Simulation summary

r2SCAN predicts that the (101) surface of ScZr6In [P4/mmm] (ending in half a plane of Zr over ZrIn) has a work function φ of 3.45 eV. HSE06 predicts that the (11-20) surface of Mg3BN3 [P63/mmc] (ending in Mg3BN3 over Mg3BN3, from the bulk band edges) has an electron affinity (EA) of 2.27 eV. r2SCAN gives a (110)-oriented inverse Heusler CoFe2Ge surface (CoFe2Ge termination above CoFe2Ge) an on-site magnetic moment μ of the outermost Fe atoms of 2.90 Bohr magnetons and an on-site magnetic moment μ of the outermost Co atoms of 1.59 Bohr magnetons. r2SCAN+rVV10 gives Cd4SSe3 [Pmn21] a Cd–S nearest-neighbor distance of 2.54 Å and a Cd–Se nearest-neighbor distance of 2.64 Å.